Simulation summary

Task: estimate the r²SCAN+rVV10 result for a neutral Sb atom on Si's site in H-passivated Si(001)-2×1 (periodic cell with a 2.36 nm² cross section) (remark: a state is metallic, and so sensitive to the k-mesh).
Answer: mean length of the Sb atom's bonds to the host (in the ninth atomic layer) 2.56 Å